{"formula": "amorphous InGaZnO4 of low density (4.75 g/cm³)", "case": "In atom (bonded to 4 O; 3.99 Å from the defect) at interstitial H (charge -1; as H on metal; nearest metals Zn at 1.7 Å, In at 2.1 Å, Zn at 2.9 Å, In at 2.9 Å and Ga at 3.3 Å)", "xc": "DFT (r2SCAN)", "remark": "not checked against measurements; a learned potential made the glass; usually not the lowest form at this charge; without the cell's charged background, about 0.2 eV higher per unit of positive charge; with the core hole its sign may differ", "In 1s XPS binding energy shift (initial-state approximation) referenced to the mean of all In sites in the defect-free film [eV]": 0.17, "In 1s binding energy shift in the initial-state approximation, relative to the same atom without the defect [eV]": -0.06}
{"formula": "amorphous oxide with a metal composition of In:Ga:Zn = 10:1:1", "case": "In atom (neighbours O at 2.08, 2.14, 2.26 and 2.26 Å; H at 1.76 Å; nearest metal In at 3.26 Å; 1.76 Å from the defect) at interstitial H (charge -1; as H on metal; nearest metals In at 1.8 Å, In at 2.1 Å, Ga at 2.9 Å, In at 3.6 Å and In at 3.7 Å)", "xc": "DFT (r2SCAN)", "remark": "not checked against measurements; a learned potential made the glass; usually not the lowest form at this charge; without the cell's charged background, about 0.2 eV higher per unit of positive charge; with the core hole its sign may differ", "In 1s XPS binding energy shift (initial-state approximation) referenced to the mean of all In sites in the defect-free film [eV]": 0.36, "In 1s binding energy shift in the initial-state approximation, relative to the same atom without the defect [eV]": 0.18}